DFT results

Calculations on 1T-ZrTe2 (space group P-3m1) (+2% uniaxial strain along [11-20], other dimensions held) with r2SCAN+D3(BJ) yield an electronic DOS in a window of about ±0.2 eV centered on the Fermi energy of 0.203 states/eV per atom, a mean Fermi speed of 3.584 10⁵ m/s, a strain energy of 2.807 meV/atom and a uniaxial stress σ (positive in tension) of 1.453 GPa. With r2SCAN, we obtain for Ag2Al6MoNi (space group Amm2, no. 38) a formation energy per atom of -0.11 eV/atom. Calculations on anti-CdI2-type OTi2 (-3% uniaxial strain along [1-100], other dimensions held) with MS0 yield an electronic DOS in a window of about ±0.2 eV centered on the Fermi energy of 0.324 states/eV per atom, a mean Fermi speed of 4.303 10⁵ m/s, a strain energy of 14.06 meV/atom and a uniaxial stress σ (positive in tension) of -12.15 GPa. With AM05, we obtain for Ga3Y2 (space group Cmcm, no. 63) (remark: doubtful: it includes the strain energy of another functional's geometry) a formation energy per atom of -0.69 eV/atom.